ThPtIn intermetallic (P6̄2m, No. 189), Th_In⁰ defect, 27-atom host supercell; DFT-PBEsol; electronic DOS in a window of about ±0.4 eV centered on the Fermi energy: 0.608 states/eV per atom
AuIn2 (Fm-3m); LAK (remark: doubtful); electronic DOS in a window of about ±0.4 eV centered on the Fermi energy: 0.295 states/eV per atom
Pd2Ni2GeSi (P4mm); HSE12; electronic DOS in a window of about ±0.4 eV centered on the Fermi energy: 0.118 states/eV per atom
A15 Ta₃Au (Pm3̄n, No. 223), Cu_Au defect, 1/8 substitution; DFT-PBEsol; electronic DOS in a window of about ±0.4 eV centered on the Fermi energy: 1.072 states/eV per atom
Ta₄Mo₅ intermetallic (I4/mmm, No. 139), Nb_Ta defect, 1/12 substitution; HISS; electronic DOS in a window of about ±0.4 eV centered on the Fermi energy: 0.533 states/eV per atom
Ca5InSi2 (Fmmm), neutral Ca vacancy (7-fold site), 32-atom cell; DFT-HSE06 (remark: doubtful: the average over energy may be far from the value at the Fermi level itself, and can even change the other way); electronic DOS in a window of about ±0.4 eV centered on the Fermi energy: 0.509 states/eV per atom
uranium scandium sulfide UScS₃ (Cmcm, No. 63); DFT (LDA); electronic DOS in a window of about ±0.4 eV centered on the Fermi energy: 1.427 states/eV per atom; spin polarization near the Fermi level: 79.48 %; maximum site-projected spin moment: 1.979 μB
Be17Zr2 (R-3m), neutral Be vacancy (12-fold site), 38-atom cell; DFT-HSE06; electronic DOS in a window of about ±0.4 eV centered on the Fermi energy: 0.157 states/eV per atom
Mg4Rh2AuCu (R-3m), Sn substituting for Mg (14-fold site), 1 in 16; DFT-HSE06; electronic DOS in a window of about ±0.4 eV centered on the Fermi energy: 0.331 states/eV per atom
InAl₂N₂As (Cm, No. 8), P_N defect (site 1 of 4), 1/12 substitution; DFT-PBEsol; electronic DOS in a window of about ±0.4 eV centered on the Fermi energy: 0.057 states/eV per atom
zirconium tin sulfide Zr₅Sn₃S (P6₃/mcm, No. 193), Zr_Sn⁰ defect, 36-atom host supercell; DFT-r2SCAN; electronic DOS in a window of about ±0.4 eV centered on the Fermi energy: 0.524 states/eV per atom
Sc2Pd5Al (Pbam), La substituting for Sc, 1 in 8; DFT-HSE06; electronic DOS in a window of about ±0.4 eV centered on the Fermi energy: 0.396 states/eV per atom
barium palladium silver antimonide Ba₂PdAg₃Sb₄ (P4̄m2, No. 115), Cu_Ag defect (4-fold site), 1/12 substitution; rev-vdW-DF2; electronic DOS in a window of about ±0.4 eV centered on the Fermi energy: 0.412 states/eV per atom
NbW3Al2N6 (R3), C substituting for N (site 3 of 4), 5.56% C; DFT-HSE06 (remark: doubtful: the cells may differ in a second way, such as a distortion that only some of them made, so their differences needn't come from the stated change); electronic DOS in a window of about ±0.4 eV centered on the Fermi energy: 0.112 states/eV per atom
calcium lanthanum yttrium telluride Ca₃LaY₃Te₈ (R3̄m, No. 166), W_Y defect, 1/6 substitution; DFT-HSE06; electronic DOS in a window of about ±0.4 eV centered on the Fermi energy: 0.281 states/eV per atom
Ti₂Sn intermetallic (P6₃/mmc, No. 194), Al_Sn defect, 1/12 substitution; DFT-HSE06 (remark: doubtful: the average over energy may be far from the value at the Fermi level itself, and can even change the other way); electronic DOS in a window of about ±0.4 eV centered on the Fermi energy: 0.441 states/eV per atom
CaTaPd₆ intermetallic (P4/mmm, No. 123), Hᵢ⁰ defect, 32-atom host supercell; DFT-PBEsol (remark: doubtful); electronic DOS in a window of about ±0.4 eV centered on the Fermi energy: 0.234 states/eV per atom
hafnium nickel silicide HfNi₂Si₂ (P4/nmm, No. 129), V_Hf⁰ defect, 40-atom host supercell; DFT-HSE06; electronic DOS in a window of about ±0.4 eV centered on the Fermi energy: 0.372 states/eV per atom
lanthanum nickel boride LaNi₄B (P6/mmm, No. 191), C_B defect, 1/6 substitution; HSE12s; electronic DOS in a window of about ±0.4 eV centered on the Fermi energy: 0.362 states/eV per atom
Hf₂ScRu₄In intermetallic (P2/m, No. 10); DFT-r2SCAN; electronic DOS in a window of about ±0.4 eV centered on the Fermi energy: 0.576 states/eV per atom; excess enthalpy over a mechanical mixture of R3̄m Hf₃Ru₄In and R3̄m Sc₃Ru₄In: -15.01 meV atom⁻¹
barium gallium oxide Ba₆Ga₅O (R3̄c, No. 167), V_Ga⁰ defect (4-fold site), 24-atom host supercell; DFT-HSE06 (remark: doubtful: the average over energy may be far from the value at the Fermi level itself, and can even change the other way); electronic DOS in a window of about ±0.4 eV centered on the Fermi energy: 0.478 states/eV per atom
NiAs-type SnCu (P63/mmc), In substituting for Sn, 6.25% In; HISS; electronic DOS in a window of about ±0.4 eV centered on the Fermi energy: 0.232 states/eV per atom
Nb₃Au intermetallic (Pm3̄n, No. 223), Y_Nb defect, 1/24 substitution; DFT-HSE06; electronic DOS in a window of about ±0.4 eV centered on the Fermi energy: 0.872 states/eV per atom
Sc₄RhZnGa₂ intermetallic (R3̄m, No. 166), Ga_Rh⁰ defect, 32-atom host supercell; DFT-HSE06; electronic DOS in a window of about ±0.4 eV centered on the Fermi energy: 0.365 states/eV per atom
Pd12AuBi3 (P4/mmm), Cu substituting for Pd (site 2 of 5), 1 in 24; DFT-r2SCAN; electronic DOS in a window of about ±0.4 eV centered on the Fermi energy: 0.480 states/eV per atom
Pd₃Cu₃In₂ intermetallic (Pmmm, No. 47); r²SCAN+SOC; electronic DOS in a window of about ±0.4 eV centered on the Fermi energy: 0.308 states/eV per atom
Ge₂Si₃C₃ (Pm, No. 6), N_C defect (site 1 of 3), 1/12 substitution; DFT-r2SCAN; electronic DOS in a window of about ±0.4 eV centered on the Fermi energy: 0.162 states/eV per atom
BaAu₂Ga₂ intermetallic (P4/nmm, No. 129); optB88-vdW; electronic DOS in a window of about ±0.4 eV centered on the Fermi energy: 0.544 states/eV per atom
Pt₆PdAl intermetallic (P4/mmm, No. 123); SG4; electronic DOS in a window of about ±0.4 eV centered on the Fermi energy: 0.926 states/eV per atom
Zr₂Ti₂Se₅Te₃ (P1, No. 1), V_Ti⁰ defect, 36-atom host supercell; r²SCAN+D3(BJ); electronic DOS in a window of about ±0.4 eV centered on the Fermi energy: 0.309 states/eV per atom
lanthanum aluminum silicide La₃Al₄Si₆ (P3̄m1, No. 164), Ba_La defect (6-fold site), 1/12 substitution; HSEsol; electronic DOS in a window of about ±0.4 eV centered on the Fermi energy: 0.271 states/eV per atom
gold indium antimonide Au₄InSb (P2/c, No. 13), In_Sb⁰ defect, 24-atom host supercell; HSEsol; electronic DOS in a window of about ±0.4 eV centered on the Fermi energy: 0.303 states/eV per atom